DFT results

Task: estimate the rev-vdW-DF2 result for dissociation of adsorbed NHNH into 2 adsorbed NH on Mo(111).
Answer: breaking N–N bond length in the transition state 1.77 Å, abs(ν_imag) at the TS, rigid slab 477 cm^-1, net Bader charge of the adsorbate at the transition state -1.23 e and ZPE correction to Ea,fwd -0.08 eV